Calculated properties

PBEsol ΔSCF on r²SCAN+rVV10 geometries run on HfO2(001) (monoclinic, clean surface), N atom (bonded to 2 C and Hf; one of 2 alike) of intact adsorbed Hf(NMe2)4, areal coverage of 0.95 per square nanometer (remark: not checked against measurements; the surface is metastable, as it has a lower form; partly dissociated, with a bond stretched by over 18%; includes a rearrangement of the slab) finished: N 1s binding energy minus that of N bonded to 2 C and one Hf in Hf(NMe2)4 gas = -0.16 eV
rev-vdW-DF2 run on diene decoordination Ru(dmbd)(CO)3* → Ru(CO)3* + dmbd* on CO-covered Ru(10-15) (5.9 nm⁻²), 1.69 nm² cell, dmbd: 2,3-dimethylbutadiene (remark: this method missed its lab check on clean surfaces' barriers; any barrier to entering the layer is left out; no saddle was found on the path) finished: maximum energy along the proposed reaction path, relative to the gas-phase reactant = -3.25 eV
PBEsol ΔSCF on r²SCAN+rVV10 geometries run on uncovered (110) face of tungsten, N atom (in C2H6N; bonded to 2 C, and to 2 W of the surface; one of 2 alike) of the adsorbed product of the step Ti(NMe2)3* → Ti(NMe2)2* + NMe2* (earlier: Ti(NMe2)4 dissociates at its bond to NMe2), areal coverage of 0.88 per square nanometer (remark: not checked against measurements; the product may have lower forms) finished: N 1s BE shift vs. N bonded to 2 C and Ti in Ti(NMe2)4(g) (adsorbate-free surface WF added) = 0.70 eV
transition-state theory on rev-vdW-DF2//r²SCAN+rVV10 run on α-cristobalite SiO2(101) surface with 4.9 single silanols/nm², etch step (*O)3SiF + HF(g) → (*O)2SiF2 + *OH (HF breaking the Si-O back bond; biaxially strained by -4%), cell area 1.50 nm² (remark: r2SCAN+rVV10 missed its lab check on barriers) finished: log10 of the reaction rate per free site in s⁻¹ from the gas phase at 1 Torr and 250 °C = -6.4, log10 of the reaction rate per free site in s⁻¹ from the gas phase at 1 Torr and 600 °C = -2.8, log10 of the rate constant in s⁻¹ for passage from the adsorbed state through the TS at 25 °C = -13.2, log10 of the rate constant in s⁻¹ for passage from the adsorbed state through the TS at 250 °C = -2.3, log10 of the rate constant in s⁻¹ for passage from the adsorbed state through the TS at 600 °C = 3.6